Simulation summary

Q: What does SevenNet-0 (machine-learned potential) give for MgCd₅Ir₄Ag₂ (I4/mmm, No. 139) (remark: doubtful: it relaxed to a cell whose proportions differ from the given one's by over 8%)?
A: The average volume per atom is 17.7 A^3/atom.

Q: What does HSE06 hybrid DFT give for Ga5PBi3Sb (Imm2)?
A: The average volume per atom is 28.8 A^3/atom.